Computed values

r2SCAN gives interstitial F next to interstitial H in monoclinic HfO2 (space group P21/c) (charge 0, C1 symmetry) a H–O bond length at the defect of 0.970 angstrom, a H···A distance (A = nearest acceptor faced by the defect H, here O) of 1.856 angstrom, a smallest bond length r(F–Hf) at the defect centre of 2.101 angstrom and a total spin magnetic moment of 0 μ_B.
ωB97M-V//ωB97X-D3(BJ) gives the gas-phase dissociation InMe(NCO)⁺ → In(NCO)⁺ + CH3 (remark: not checked against measurements) a ΔE of dissociation at 0 K of 3.04 eV.
LAK with a full core hole on r²SCAN geometries gives an O atom (neighbours Ga at 1.83 Å (which has 4 O), Zn at 1.98 Å (4 O), In at 2.16 Å (5 O), In at 2.57 Å (5 O); 3.87 Å from the defect) at an O vacancy (charge +2; the missing O was bonded to 3 In and 1 Zn; nearest metals Zn at 1.9 Å, In at 2.3 Å, In at 2.4 Å, In at 2.6 Å and In at 3.4 Å) in non-crystalline In–Ga–Zn oxide with [In]:[Ga]:[Zn] = 3:1:2 (broadening width 1 eV, energies corrected to reproduce the experimental peak in ZnO) (remark: such values missed their lab check; a learned potential made the glass; includes a lasting rearrangement of the glass) an O K-edge XANES onset energy at σ = 0.25 Mb of 531.86 eV, a center of gravity of the O K-edge absorption from 528 to 548 eV of 538.44 eV, an E_peak (O K-edge XAS, peak 1 of 3) of 534.7 eV, an energy position of oxygen K-edge XANES peak 2 of 3 of 537.6 eV and an energy of the 3rd of 3 peaks in the O K-edge XAS spectrum of 541.3 eV.
HISS gives a Si dangling bond (backed by three Si, a centre of the Pb family) near the interface of Si(001)/SiO2 interface, model 2 (d_int = 1.1 Å (in Si, from interface #1)) (remark: one site in one model; one charge is only metastable; the same calculation in HSE06 failed its lab check) a +1/0 CTL with respect to the VBM of Si of -0.01 eV.
ωB97X-D3(BJ) gives gaseous Zr(SH)3⁻ (singlet, rearranged, anion of: tris(sulfanyl)zirconium) an E_ZPE of 0.673 eV, a min. harmonic vib. freq. of 86 cm-1 and a largest harmonic wavenumber of 2744 cm-1.
r²SCAN+rVV10 gives an O atom (bonded to 4 Cu of the surface) of reacted O3 (split into O (on Cu) and O2 (on Cu)) on pristine Cu(100) (surface coverage 0.99 nm⁻²) (remark: other products may be lower) a shortest O(adsorbate)–Cu(surface) bond length of 1.91 angstrom, a longest adsorbate–surface O–Cu bond of 2.02 angstrom and a height h above the top non-H atom of the adsorbate-free slab of 0.8 angstrom.
HSE06 ΔSCF on r²SCAN geometries gives an In atom (neighbours O at 2.05, 2.10, 2.11, 2.11 and 2.18 Å; nearest metal In at 3.20 Å; 2.25 Å from the defect) at an O vacancy (charge +2; the missing O was bonded to 1 In and 2 Ga; nearest metals Ga at 2.0 Å, Ga at 2.1 Å, In at 2.2 Å, Ga at 3.2 Å and In at 3.2 Å) in non-crystalline In-Ga oxide of metal composition In:Ga = 3:1 (remark: not checked against measurements; a learned potential made the glass; without the cell's charged background, about 0.2 eV higher per unit of positive charge) a XPS chemical shift ΔEb of the In 3d level relative to its mean in the defect-free film of -0.16 eV.
PBEsol (partly with r²SCAN force constants) + T-matrix predicts that Sb at a substitutional site (Sb_Si) in diamond cubic elemental silicon (q = +1) (remark: not checked against measurements) has a ν_res for phonon scattering of 2.5 THz.